Computed values

[transition-state theory on HSE06-D3(BJ)//r2SCAN+rVV10 with a ωB97M-V cluster correction] SiO2(101) (α-cristobalite, 4.9 single silanols/nm²), reaction O-Zr(NEtMe)3* + N2H4 → O-Zr(NEtMe)2(NHNH2)* + HNEtMe (co-reactant's ligand exchange; following O-H* + Zr(NEtMe)4 → O-Zr(NEtMe)3* + HNEtMe; the grafted Zr is bonded to one O and one OH of the surface), 1.63 nm² cell (remark: r2SCAN+rVV10 missed its lab check on barriers; a barrierless path may exist; a higher saddle may lie on the way; a lower path may exist): log10 of the first-order rate constant in s⁻¹ for barrier crossing from the adsorbed state at 100 °C = 2.1, log10 of the first-order rate constant in s⁻¹ for barrier crossing from the adsorbed state at 200 °C = 4.2, log10 of the first-order rate constant in s⁻¹ for barrier crossing from the adsorbed state at 300 °C = 5.6, log10 of the first-order rate constant in s⁻¹ for barrier crossing from the adsorbed state at 400 °C = 6.6
[transition-state theory on RPBE//r2SCAN+rVV10] (0001) surface of β-Si3N4 covered with NH2 (6.0 nm⁻²) and NH (6.0 nm⁻²), reaction N-H* + N-Si(NH2)3* → (N)2Si(NH2)2* + NH3 (condensation; following N-H* + SiCl4 → N-SiCl3* + HCl and then N-SiCl3* + NH3 → N-SiCl2(NH2)* + HCl and then N-SiCl2(NH2)* + NH3 → N-SiCl(NH2)2* + HCl and then N-SiCl(NH2)2* + NH3 → N-Si(NH2)3* + HCl; the grafted Si is bonded to one NH of the surface), 1.50 nm² cell (remark: not checked against measurements; a higher saddle may lie on the way): lg(k/s⁻¹) for passage through the transition state at 100 °C = -21.4, lg(k/s⁻¹) for passage through the transition state at 200 °C = -14.4, lg(k/s⁻¹) for passage through the transition state at 300 °C = -9.9, lg(k/s⁻¹) for passage through the transition state at 400 °C = -6.7
[transition-state theory on HSE06-D3(BJ)//r2SCAN+rVV10 with a ωB97M-V cluster correction] Ge(110), with one H on each top Ge atom, etch step (*Ge)(*GeH)Ge(OH)2 + H2O(g) + H2O(g) → (*GeH)Ge(OH)3 + *GeH + H2O(g) (H2O breaking the Ge-Ge back bond, with a second H2O as the proton's relay; once the site has reacted with 1 H2O), 1.36 nm² cell (remark: r2SCAN+rVV10 missed its lab check on barriers): base-10 logarithm of the first-order rate constant in s⁻¹ for reaction of the adsorbed reactant at 25 °C = -4.9, base-10 logarithm of the first-order rate constant in s⁻¹ for reaction of the adsorbed reactant at 250 °C = 2.7, base-10 logarithm of the first-order rate constant in s⁻¹ for reaction of the adsorbed reactant at 600 °C = 6.8
[transition-state theory on RPBE//r2SCAN+rVV10] Si(110) surface with its remaining dangling bonds terminated by H, reaction F* + H* → HF(g) (recombinative desorption) at two top atoms that face each other across a trough (Ge-F and Ge-H), 1.25 nm² cell (remark: r2SCAN+rVV10 missed its lab check on barriers; the products lie above the transition state): log10[k(400 °C)/s⁻¹] = 1.6, log10[k(600 °C)/s⁻¹] = 4.5, log10[k(800 °C)/s⁻¹] = 6.3, log10[k(1000 °C)/s⁻¹] = 7.6
[transition-state theory on HSE06-D3(BJ)//r2SCAN+rVV10 with a CCSD(T) cluster correction] Si(110), with one F on each top Si atom, etch step (*Si)SiF3 + Br(g) → *Si• + SiBrF3(g) (Br• breaking the last Si-Si back bond; once the site has reacted with 2 F2), 1.25 nm² cell (remark: this method missed its lab check on barriers; a lower path may exist; semilocal DFT tends to lower or remove radicals' barriers): log10 of the first-order rate constant in s⁻¹ for reaction of the adsorbed reactant at 25 °C = -1.2, log10 of the first-order rate constant in s⁻¹ for reaction of the adsorbed reactant at 250 °C = 4.6
[transition-state theory on rev-vdW-DF2//r2SCAN+rVV10] (0001) surface of α-Al2O3, hydroxylated with 15.3 bridging OH per nm², reaction O-H* + O-Al(OiPr)2* → (O)2Al(OiPr)* + iPrOH (later ligand exchange; following O-H* + Al(OiPr)3 → O-Al(OiPr)2* + iPrOH; the grafted Al is bonded to one O and two OH of the surface), 1.37 nm² cell (remark: r2SCAN+rVV10 missed its lab check on barriers; the products lie above the transition state): lg(k/s⁻¹) for passage through the transition state at 100 °C = 9.0, lg(k/s⁻¹) for passage through the transition state at 200 °C = 9.8, lg(k/s⁻¹) for passage through the transition state at 300 °C = 10.3, lg(k/s⁻¹) for passage through the transition state at 400 °C = 10.7